First-principles data

## CH3C(CH2)NC(CH3)NCCH2 on Ni-terminated δ-Ni2Si(100), axes b < a < c
r²SCAN+rVV10//rev-vdW-DF2 results
remark: the same calculation in rev-vdW-DF2 missed its lab check on binding energies
ΔG of adsorption at 200 °C and a pressure of 10 Pa, harmonic adsorbate model: -2.32 eV
ΔG of adsorption at 300 °C and a pressure of 10 Pa, harmonic adsorbate model: -1.96 eV
ΔG of adsorption at 400 °C and a pressure of 10 Pa, harmonic adsorbate model: -1.61 eV

## amorphous In-Ga-Zn oxide (In:Ga:Zn = 1:4:1), In atom (bonded to 5 O; 2.84 Å from the defect) at an O vacancy (charge +2; the missing O was bonded to 3 Ga; nearest metals Ga at 1.8 Å, Ga at 2.1 Å, Ga at 2.3 Å, In at 2.8 Å and Ga at 3.3 Å)
r2SCAN results
remark: not checked against measurements; a learned potential made the glass; includes a lasting rearrangement of the glass; without the cell's charged background, about 0.2 eV higher per unit of positive charge; with the core hole its sign may differ
initial-state In 1s core-level binding energy shift relative to the In average in the defect-free film: 0.28 eV
initial-state ΔBE(In 1s) vs. the same atom without the defect: 0.58 eV